Calculated properties

crystal  symmetry  case  functional  result
ZnCu<sub>2</sub>SiSSe<sub>3</sub>  No. 8  +0.8% biaxial strain in the (001) plane  LDA  total energy per atom referenced to zero strain 0.744 meV per atom; mean biaxial stress (tension positive) 0.753 GPa
Cd5STe4  R3m  -0.8% uniaxial strain along [1-100]  Stillinger-Weber (force field)  total energy per atom referenced to zero strain 0.386 meV per atom; stress along the uniaxial loading direction (positive for tension) -0.474 GPa
aluminum gallium oxide (Al<sub>3</sub>GaO<sub>6</sub>)  No. 7  +2% uniaxial strain along [010]  PET-OMat-S (machine-learned potential)  total energy per atom referenced to zero strain 3.622 meV per atom; stress along the uniaxial loading direction (positive for tension) 6.362 GPa
Cd3Zn2Te5  R3m  +3% uniaxial strain along [11-20], other dimensions held  r²SCAN  total energy per atom referenced to zero strain 5.936 meV per atom; stress along the uniaxial loading direction (positive for tension) 1.905 GPa
ZrHf<sub>2</sub>S<sub>2</sub>Se<sub>4</sub>  No. 12  -3% biaxial strain in the (001) plane  rVV10  total energy per atom referenced to zero strain 11.60 meV per atom; mean biaxial stress (tension positive) -2.667 GPa
InScSb<sub>2</sub>S<sub>6</sub>  No. 160  -1.5% biaxial strain in the (0001) plane  rVV10  total energy per atom referenced to zero strain 4.061 meV per atom; mean biaxial stress (tension positive) -1.849 GPa
hafnium tantalum tungsten oxide (HfTa<sub>2</sub>WO<sub>10</sub>)  No. 99  +5.4% shear strain between [110] and [001]  CHGNet 0.3.0 (machine-learned potential)  total energy per atom referenced to zero strain 3.525 meV per atom; shear stress 1.325 GPa
β′-molybdenum trioxide  -  +2.25% shear strain between [010] and [001]  PET-MAD-S 1.6 (machine-learned potential)  total energy per atom referenced to zero strain 1.126 meV per atom; shear stress 1.161 GPa